Calculated properties

Al₁₅C₈Tc (P3m1, no. 156) by DFT (r2SCAN) (remark: the magnetic order is undecided) => largest local moment 0.48 μ_B, μ_0M_s 0.03 T, absolute DOS spin polarization at EF 17 %, energetic preference for ferromagnetism over the lowest-lying alternative ordering 2 meV per magnetic atom
MoSb₄Ta₄ (110) surface (I4/m, no. 87) by DFT (r2SCAN) => surface formation energy 0.72 J/m^2
InTh₂ (201) surface (I4/mcm, no. 140) by r2SCAN+rVV10 => E_vac − EF 3.46 eV
LaOSe₂Te (P4/nmm, no. 129) by r2SCAN+rVV10 => crystal density 6.20 g/cc, energy relative to the most stable decomposition products -13 meV per atom, E_coh 4.76 eV per atom, total density of states (TDOS) at EF 0.14 per eV per atom
GeTe₂ (germanium ditelluride) (P-3m1, no. 164), (11-20) surface by r2SCAN+rVV10 => E_vac − EF 5.13 eV
Th3Ni4Ge4 (Immm) by DFT (r2SCAN) => cell volume per atom 18.5 Å³/atom
Ga2SeS2 (I41md) by hybrid DFT (HSE06) => calculated Eg 3.51 eV
As₂Ge₄Te₇ (R-3m, no. 166) by hybrid DFT (HSE06) => calculated Eg 0.33 eV
CuGaMg (001) surface (Amm2, no. 38) by the study of adsorption in HSE06+D4 (starting from r2SCAN's structures) (remark: on one of two sides that nearly tie) => adsorption energy of chlorine from HSE06 with the D4 dispersion correction -1.77 eV
Cd₂CuGaTe₄ (I-4, no. 82) by hybrid DFT (HSE06) => calculated minimum direct band gap 1.31 eV, bandgap calculated with spin–orbit coupling (SOC) 1.05 eV
GeHfTi₂ (010) surface (Cmcm, no. 63) by DFT (r2SCAN) => surface formation energy 1.89 J/m^2
Ba₃O₇Ru (P4/mbm, no. 127) by hybrid DFT (HSE06) => calculated Eg 0.38 eV
Sr4CoTaO8 (Cmmm) by r2SCAN+U => cell volume per atom 13.4 Å³/atom
BiCuOSe (P4/nmm), neutral Bi vacancy, Bi-rich by r2SCAN+rVV10 => formation energy E_f 1.24 eV
FeIrMg (001) surface (Imma, no. 74) by DFT (r2SCAN) => E_vac − EF 3.87 eV
Au₃Ba₂Sr₂ (I2₁3, no. 199), neutral point defect V(Sr) by DFT (r2SCAN) => vacancy-induced Δμ_tot 0.00 μ_B
Bi₃Fe₃O₁₂SrTi (R3, no. 146) by r2SCAN+U => largest local moment 3.95 μ_B, μ_0M_s 0.00 T, energetic preference for ferromagnetism over the lowest-lying alternative ordering -147 meV per magnetic atom
PdTa (P4/nmm, no. 129) by DFT-PBEsol => incompressibility 228 GPa
AuInTe₂ (I-42m, no. 121) by r2SCAN+rVV10 => cell volume per atom 33.4 Å³/atom
AgBi₃Pd₁₂ (P4/mmm, no. 123) by DFT (r2SCAN) => E_f -0.20 eV per atom
1H-AlCaSi, no spin by DFT (r2SCAN) => crystal density 2.36 g/cc, E_coh 3.89 eV per atom, total density of states (TDOS) at EF 0.319 per eV per atom
ReTiW₂ (Immm, no. 71) by DFT (r2SCAN) => incompressibility 277 GPa
Mn3Co3Ga2 (Pmmm) by DFT (r2SCAN) (remark: the magnetic order is undecided) => largest local moment 3.58 μ_B, μ_0M_s 1.75 T, absolute DOS spin polarization at EF 22 %, energetic preference for ferromagnetism over the lowest-lying alternative ordering 2 meV per magnetic atom
I₂PZr₂ (P-3m1, no. 164) by r2SCAN+D4 => elongation ratio of the Wulff shape 1, flatness of the equilibrium crystal shape 6.33, fraction of the Wulff shape covered by the predominant {hkl} family 73 %, Wulff-averaged surface energy 0.24 J/m^2, energy of formation of a 5 nm nanocrystal -1.260 eV per atom